{"formula": "Sr2ZnF2", "sg": "I4/mmm, no. 139", "xc": "r2SCAN", "mass density [g/cm^3]": 4.06, "energy above the lowest-energy combination of other phases [meV atom⁻¹]": 115, "cohesive energy of the solid [eV per atom]": 3.87, "D(E_F) [per eV per atom]": 0.40}
{"formula": "Zr3TaN2", "sg": "Cmcm, no. 63", "xc": "r2SCAN", "mass density [g/cm^3]": 8.70, "energy above the lowest-energy combination of other phases [meV atom⁻¹]": 83, "cohesive energy of the solid [eV per atom]": 7.03, "D(E_F) [per eV per atom]": 0.37}
{"formula": "Pd6AlSe2", "sg": "I-4m2, no. 119", "xc": "r2SCAN", "mass density [g/cm^3]": 8.75, "energy above the lowest-energy combination of other phases [meV atom⁻¹]": 44, "cohesive energy of the solid [eV per atom]": 4.12, "D(E_F) [per eV per atom]": 0.43}
{"formula": "NiTiTeO6", "sg": "P42nm, no. 102", "xc": "r²SCAN+U", "mass density [g/cm^3]": 5.67, "energy above the lowest-energy combination of other phases [meV atom⁻¹]": -28}
{"formula": "KBa4O5", "sg": "I4/m", "xc": "r²SCAN+rVV10", "mass density [g/cm^3]": 5.43, "energy above the lowest-energy combination of other phases [meV atom⁻¹]": 55, "cohesive energy of the solid [eV per atom]": 4.86, "D(E_F) [per eV per atom]": 0.74}
{"formula": "DyNbO4", "sg": "I41/amd, no. 141", "xc": "r2SCAN", "mass density [g/cm^3]": 6.09, "energy above the lowest-energy combination of other phases [meV atom⁻¹]": 125}
{"formula": "InSbO4", "sg": "P21/c", "xc": "r2SCAN", "mass density [g/cm^3]": 6.81, "energy above the lowest-energy combination of other phases [meV atom⁻¹]": -102, "cohesive energy of the solid [eV per atom]": 4.44, "measured": "InSbO4 (tetragonal, P42/mnm): density 6.89 g/cm³ (calculated from lattice parameters)"}
{"formula": "Zr5Al2C3", "sg": "R-3m, no. 166", "xc": "r2SCAN", "mass density [g/cm^3]": 5.48, "energy above the lowest-energy combination of other phases [meV atom⁻¹]": 30, "cohesive energy of the solid [eV per atom]": 6.66, "D(E_F) [per eV per atom]": 0.26}
{"formula": "NbVP", "sg": "Pnma, no. 62", "xc": "r2SCAN", "mass density [g/cm^3]": 6.94, "energy above the lowest-energy combination of other phases [meV atom⁻¹]": -87, "cohesive energy of the solid [eV per atom]": 5.82, "D(E_F) [per eV per atom]": 0.60}
{"formula": "MgTeO4", "sg": "P2/c, no. 13", "xc": "r²SCAN+rVV10", "mass density [g/cm^3]": 5.48, "energy above the lowest-energy combination of other phases [meV atom⁻¹]": -56, "cohesive energy of the solid [eV per atom]": 4.46}
{"formula": "SrZnCl4", "sg": "I41/a", "xc": "r²SCAN+rVV10", "mass density [g/cm^3]": 3.28, "energy above the lowest-energy combination of other phases [meV atom⁻¹]": -9, "cohesive energy of the solid [eV per atom]": 3.67}
{"formula": "Hg3Se2S", "sg": "Cc, no. 9", "xc": "r²SCAN+rVV10", "mass density [g/cm^3]": 7.88, "energy above the lowest-energy combination of other phases [meV atom⁻¹]": 32, "cohesive energy of the solid [eV per atom]": 2.00, "D(E_F) [per eV per atom]": 0.01}
{"formula": "TaSi2", "sg": "I4/mmm, no. 139", "xc": "r2SCAN", "mass density [g/cm^3]": 9.05, "energy above the lowest-energy combination of other phases [meV atom⁻¹]": 82, "cohesive energy of the solid [eV per atom]": 6.14, "D(E_F) [per eV per atom]": 0.26, "measured": "TaSi2 (C40, P6222): density 9.07 g/cm³"}
{"formula": "Fe5Ir3", "sg": "Cmmm", "xc": "r2SCAN", "mass density [g/cm^3]": 13.46, "energy above the lowest-energy combination of other phases [meV atom⁻¹]": 11, "cohesive energy of the solid [eV per atom]": 5.76, "D(E_F) [per eV per atom]": 0.30}
{"formula": "Ag2TeI4", "sg": "I4/m, no. 87", "xc": "r²SCAN+rVV10", "mass density [g/cm^3]": 5.77, "energy above the lowest-energy combination of other phases [meV atom⁻¹]": 22, "cohesive energy of the solid [eV per atom]": 2.27}
{"formula": "LaMnN2", "sg": "Pmmn, no. 59", "xc": "r2SCAN", "mass density [g/cm^3]": 6.86, "energy above the lowest-energy combination of other phases [meV atom⁻¹]": -43, "cohesive energy of the solid [eV per atom]": 5.33}
{"formula": "Ga2Te5", "sg": "I4/m, no. 87", "xc": "r²SCAN+rVV10", "mass density [g/cm^3]": 5.87, "energy above the lowest-energy combination of other phases [meV atom⁻¹]": -15, "cohesive energy of the solid [eV per atom]": 2.94, "measured": "density 5.85 g/cm³ (tetragonal, single crystal, directly measured density)"}
{"formula": "Mn3Co4Ge", "sg": "I4/mmm, no. 139", "xc": "r2SCAN", "mass density [g/cm^3]": 8.15, "energy above the lowest-energy combination of other phases [meV atom⁻¹]": 141, "cohesive energy of the solid [eV per atom]": 4.15, "D(E_F) [per eV per atom]": 0.48}
{"formula": "Ni8Pd3As4", "sg": "Fm-3m, no. 225", "xc": "r2SCAN", "mass density [g/cm^3]": 9.75, "energy above the lowest-energy combination of other phases [meV atom⁻¹]": -15, "cohesive energy of the solid [eV per atom]": 4.33, "D(E_F) [per eV per atom]": 0.29}
{"formula": "CuAsO4", "sg": "C2/c, no. 15", "xc": "r²SCAN+U", "mass density [g/cm^3]": 4.16, "energy above the lowest-energy combination of other phases [meV atom⁻¹]": 114}
{"formula": "wurtzite BeO", "xc": "r2SCAN", "mass density [g/cm^3]": 3.02, "energy above the lowest-energy combination of other phases [meV atom⁻¹]": -2959, "cohesive energy of the solid [eV per atom]": 6.28, "measured": "density 3000 kg/m³ (300 K), cohesive energy 6.12 eV per atom (heats of formation)"}
{"formula": "CuNiV4O12", "sg": "P-1", "xc": "r²SCAN+U", "mass density [g/cm^3]": 4.31, "energy above the lowest-energy combination of other phases [meV atom⁻¹]": 9}
{"formula": "Cr2TiTe4", "sg": "C2/m, no. 12", "xc": "r2SCAN", "mass density [g/cm^3]": 6.18, "energy above the lowest-energy combination of other phases [meV atom⁻¹]": -8, "cohesive energy of the solid [eV per atom]": 3.57, "D(E_F) [per eV per atom]": 0.17}
{"formula": "B2 ZrZn", "xc": "r²SCAN+rVV10", "mass density [g/cm^3]": 7.16, "energy above the lowest-energy combination of other phases [meV atom⁻¹]": -29, "cohesive energy of the solid [eV per atom]": 4.16, "D(E_F) [per eV per atom]": 0.15}